formula; space group; method; G-modulus [GPa]; elastic modulus [GPa]
Mg4Ir7As6; Im-3m, #229; r²SCAN; 71; 188
Al4GeSb2Te; I-42m, #121; r2SCAN+rVV10; 32; 81
ZrTiGeSi3; C2, #5; PBEsol; 102; 247
Lu3Ti13C8; R-3m, #166; r²SCAN; 73; 183